First-principles data

## O3-sodium cobalt oxide, uniaxial strain ∥ [1-100]: +1%
GGA-PBEsol results
remark: doubtful
mean electron effective mass: 1.07 electron masses

## Al2TaNbO8 (P2)
r²SCAN results
mean electron effective mass: 2.04 electron masses

## CsSnH (P21/m)
vdW-DF results
mean electron effective mass: 0.16 electron masses

## magnesium orthosilicate (C2/m)
HSE results
mean electron effective mass: 0.37 electron masses